Computed values

crystal, symmetry, functional, result
Cs2Al[B(OH)4](OH)4, "P42/n, No. 86", r²SCAN, D_calc 3.06 g/cc; formation energy with respect to competing phases 14 meV/atom; cohesive energy 4.32 eV/atom
Ge4Ir6As4S9, Cmc21, r²SCAN, D_calc 8.46 g/cc; formation energy with respect to competing phases 45 meV/atom; cohesive energy 4.77 eV/atom
K2Sn2Ge2O7, "P-3m1, No. 164", r²SCAN, D_calc 4.30 g/cc; formation energy with respect to competing phases -43 meV/atom; cohesive energy 4.58 eV/atom
KCaP, P63/mmc, r2SCAN+rVV10, D_calc 2.46 g/cc; cohesive energy 3.11 eV/atom